| Crystal | System | Theory | Remark | Result |
|---|---|---|---|---|
| the reaction CF* → C* + F* on Ru(0001) precovered with 3.9 O per nm² | 1.02 nm² cell | RPBE//rev-vdW-DF2 | - | ETS − EIS, with the adsorbed reactant as initial state 1.22 eV; reverse reaction barrier with respect to separately adsorbed products 1.22 eV; ETS(covered) − ETS(clean), both relative to the gas phase 0.78 eV |
| CH₂CH(a) → CH₂(a) + CH(a) on the iridium (100) surface | - | rev-vdW-DF2 | this method missed its lab check | ETS − EIS, with the adsorbed reactant as initial state 0.84 eV |
| HCHO(ads) → CH₂(ads) + O(ads) on Mo(110) at a F precoverage of 10.7 nm⁻² | periodic surface cell of 1.12 square nanometres | optB88-vdW//rev-vdW-DF2 | the same calculation in rev-vdW-DF2 missed its lab check on clean surfaces' barriers; the layer rearranges into a higher form than its reference, and a lower one may exist; the layer has a lower arrangement that the search missed | ETS − EIS, with the adsorbed reactant as initial state 0.42 eV; reverse reaction barrier with respect to separately adsorbed products 1.81 eV |
| HCOOH(ads) → COOH(ads) + H(ads) on Rh(211) at a Cl precoverage of 5.6 nm⁻² | periodic surface cell of 1.07 square nanometres | r2SCAN+rVV10//rev-vdW-DF2 | the same calculation in rev-vdW-DF2 missed its lab check on clean surfaces' barriers; the barrier may be too high, as the path starts above the reactants' lowest state; the slab's lower magnetic state isn't used | ETS − EIS, with the adsorbed reactant as initial state 0.56 eV; ETS(covered) − ETS(clean), both relative to the gas phase 0.92 eV |
| decomposition of CoH(PF₃)₄* to Co(PF₃)₄* + H* over Co/Si-terminated CoSi(100) in the presence of preadsorbed atomic phosphorus (5.1 atoms/nm²) | periodic surface cell of 1.56 square nanometres | RPBE//rev-vdW-DF2 | the reactant is unbound in this method, so this means little | ETS − EIS, with the adsorbed reactant as initial state 1.63 eV |
| reaction AlCpI* → Al(Cp)* + I* on Al-terminated D023-ZrAl3(110) | - | rev-vdW-DF2 | this method missed its lab check | ETS − EIS, with the adsorbed reactant as initial state 0.01 eV |
| dissociation of adsorbed Al(CH₃)₂Cl into Al(CH₃)₂* and Cl* on Al-terminated RuAl(100) bearing 1.9 PF₃ per nm² | periodic surface cell of 1.07 square nanometres | optB88-vdW//rev-vdW-DF2 | the same calculation in rev-vdW-DF2 missed its lab check on clean surfaces' barriers; an adsorbed state may be short-lived | ETS − EIS, with the adsorbed reactant as initial state 0.44 eV |
| the reaction SiI2CH3* → CH3* + SiI2* on Mo/Si-terminated tetragonal MoSi2(110) | - | RPBE//rev-vdW-DF2 | - | ETS − EIS, with the adsorbed reactant as initial state 1.86 eV |
| WO(C₆H₆)(a) → WO(a) + C₆H₆(a) on the tungsten (110) surface | - | r2SCAN+rVV10//rev-vdW-DF2 | the same calculation in rev-vdW-DF2 missed its lab check; an adsorbate's ring lies on the surface, and has nearly left its metal | ETS − EIS, with the adsorbed reactant as initial state 1.07 eV |
| dissociation of adsorbed HN(CH₃)₂ into adsorbed N(CH₃)₂ and H on Pt(111) | - | RPBE//rev-vdW-DF2 | - | ETS − EIS, with the adsorbed reactant as initial state 1.27 eV; apparent activation barrier, referenced to the gas-phase reactant 0.78 eV |
| reaction Cu(hfac)* → Cu(CF3C(O)CC(CF3)O)* + H* on Al/Cu-terminated η2-CuAl(001) (axes b < c < a) | hfac: hexafluoroacetylacetonate | RPBE//rev-vdW-DF2 | the barrier may be too low, as DFT didn't follow the whole path; a much lower path may exist | ETS − EIS, with the adsorbed reactant as initial state 1.45 eV |
| elementary step *Al(CH₃CH(CH₂)CH₃)(CH₂CHCH₂) → *Al(CH₃CH(CH₂)CH₃) + *CH₂CHCH₂ on NiAl(100) (Al termination) | - | RPBE//rev-vdW-DF2 | - | ETS − EIS, with the adsorbed reactant as initial state 0.48 eV |
| loss of the acetylacetonate ligand from Al(acac)I2* giving AlI₂* + acac* on Al-terminated Ni₂Al₃(101̄1) | acac: acetylacetonate | optB88-vdW//rev-vdW-DF2 | the same calculation in rev-vdW-DF2 missed its lab check; DFT didn't follow the whole path | ETS − EIS, with the adsorbed reactant as initial state 0.65 eV; apparent activation barrier, referenced to the gas-phase reactant -2.37 eV |
| CH₃NHCH₂* dissociation to CH₃NHCH* + H* on the CoSi₂(110) surface exposing both Co and Si | - | r2SCAN+rVV10//rev-vdW-DF2 | the same calculation in rev-vdW-DF2 missed its lab check; the barrier may be too low, as DFT didn't follow the whole path | ETS − EIS, with the adsorbed reactant as initial state 1.12 eV |
| reaction Ni(EtCp)2* → Ni(cyclo[C(CHCH3)CHCHCHCH])(EtCp)* + H* on Ni/Si-terminated NiSi(111) precovered with 2.6 N(CH3)2 per nm² | periodic surface cell of 1.54 square nanometres | r2SCAN+rVV10//rev-vdW-DF2 | the same calculation in rev-vdW-DF2 missed its lab check on clean surfaces' barriers | ETS − EIS, with the adsorbed reactant as initial state 1.12 eV; ETS(covered) − ETS(clean), both relative to the gas phase 0.73 eV |
| surface reaction SiH₂I₂(a) → SiH₂I(a) + I(a) on the Si termination of Mo₃Si(110) in the presence of 8.9 preadsorbed Si atoms per nm² | periodic surface cell of 1.35 square nanometres | rev-vdW-DF2 | this method missed its lab check on clean surfaces' barriers; DFT didn't follow the whole path | ETS − EIS, with the adsorbed reactant as initial state 0.25 eV; reverse reaction barrier with respect to separately adsorbed products 1.37 eV; apparent activation barrier, referenced to the gas-phase reactant -0.40 eV |
| reaction WF₆* → WF₅* + F* on Si-terminated tetragonal WSi₂(112) precovered with 4.8 CH₃ per nm² | periodic surface cell of 1.24 square nanometres | optB88-vdW//rev-vdW-DF2 | the same calculation in rev-vdW-DF2 missed its lab check on clean surfaces' barriers; the layer rearranges into a higher form than its reference, and a lower one may exist; DFT didn't follow the whole path | ETS − EIS, with the adsorbed reactant as initial state 1.59 eV; apparent activation barrier, referenced to the gas-phase reactant 0.94 eV |
| SiH₃SiH₂SiH₂(a) → SiH₃SiH₂(a) + SiH₂(a), Ti₅Si₃(0001), Si/Ti termination | - | RPBE//rev-vdW-DF2 | the program warned about an electronic state; an adsorbate has partly split; only an estimate, as no saddle converged | ETS − EIS, with the adsorbed reactant as initial state 0.88 eV |
| decomposition of SiF₄* to SiF₃* + F* over silicon-terminated TaSi₂(101̄2) with preadsorbed chlorine (3.9 atoms/nm²) | periodic surface cell of 1.53 square nanometres | rev-vdW-DF2 | this method missed its lab check on clean surfaces' barriers | ETS − EIS, with the adsorbed reactant as initial state 0.55 eV; reverse reaction barrier with respect to separately adsorbed products 0.95 eV; apparent activation barrier, referenced to the gas-phase reactant 0.28 eV; ETS(covered) − ETS(clean), both relative to the gas phase -0.14 eV |
| the reaction ScBr3* → ScBr2* + Br* on Sc/Si-terminated ScSi(010) (axes c < a < b) | - | r2SCAN+rVV10//rev-vdW-DF2 | the same calculation in rev-vdW-DF2 missed its lab check | ETS − EIS, with the adsorbed reactant as initial state 0.64 eV; apparent activation barrier, referenced to the gas-phase reactant -3.63 eV |
| step HBr* → Br* + H* on the Si-terminated NbSi₂(101̄2) surface with a Br precoverage of 6.5 nm⁻² | periodic surface cell of 1.53 square nanometres | RPBE//rev-vdW-DF2 | the surface itself rearranges | ETS − EIS, with the adsorbed reactant as initial state 1.09 eV; reverse reaction barrier with respect to separately adsorbed products 1.25 eV; apparent activation barrier, referenced to the gas-phase reactant 1.13 eV |
| reaction CH₃* → CH₂* + H* on Al/Sc-terminated Al₃Sc(111) with 8.6 CH₃ per nm² preadsorbed | periodic surface cell of 1.16 square nanometres | optB88-vdW//rev-vdW-DF2 | the same calculation in rev-vdW-DF2 missed its lab check on clean surfaces' barriers | ETS − EIS, with the adsorbed reactant as initial state 1.15 eV; reverse reaction barrier with respect to separately adsorbed products 1.37 eV; ETS(covered) − ETS(clean), both relative to the gas phase 0.83 eV |
| reaction Ti(N(CH3)2)2Cl2* → Ti(N(CH3)2)2Cl* + Cl* on Al-terminated Al3Ti(110) precovered with 8.6 Cl per nm² | periodic surface cell of 1.4 square nanometres | RPBE//rev-vdW-DF2 | the surface itself rearranges; the layer rearranges into a higher form than its reference, and a lower one may exist; may include a further rebuilding of the surface; the layer is metastable; only an estimate, as no saddle converged; the reactant is unbound in this method, so this means little | ETS − EIS, with the adsorbed reactant as initial state 1.95 eV |
| Br transfer from adsorbed SiH₃Br to the Si/Ti-terminated C54-TiSi₂(131) surface (unit cell with a < b < c) to give SiH₃* and Br* | - | RPBE//rev-vdW-DF2 | the saddle has no imaginary mode on a rigid slab; it probably has a faster way to split; the saddle is mainly another motion than the bond's breaking | ETS − EIS, with the adsorbed reactant as initial state 0.51 eV; apparent activation barrier, referenced to the gas-phase reactant -0.25 eV |